Within r²SCAN on HSE06 geometries, a chromium-on-gallium substitution (Cr(Ga)) in monoclinic IGZO (InGaZnO4) (P2/m) (Ga and Zn ordered in rows, charge +1, spin 1, about Cs symmetry, nucleus: Ga with 4 O at 1.87 to 1.88 Å, 3.18 Å from the atom with the most spin) (remark: the isotropic part lacks core polarization; in a test radical the isotropic part was over 25% off the all-electron value) is found to have an isotropic hf interaction constant a of ⁶⁹Ga of 28.1 MHz and a ⁶⁹Ga anisotropic hyperfine parameter b (A∥ = a + 2b) of 1.29 MHz. A complex of a fluorine-on-oxygen substitution and a gallium-site vacancy (F(O)–V(Ga)) in beta-gallium(III) oxide (C2/m) (charge +1, spin 3/2, on the Ga site with 4 O at a mean 1.84 Å and the O site with 3 Ga at a mean 1.91 Å, about Cs symmetry, nucleus: Ga with 6 O at 1.91 to 2.06 Å, 3.42 Å from the atom with the most spin, mean of 2 alike) was studied in DD-PBE0 on HSE06 geometries (remark: the ground state is unsure; the isotropic part lacks core polarization), where its isotropic hf interaction constant a of ⁶⁹Ga equals -30.5 MHz and its ⁶⁹Ga anisotropic hyperfine parameter b (A∥ = a + 2b) equals 0.51 MHz.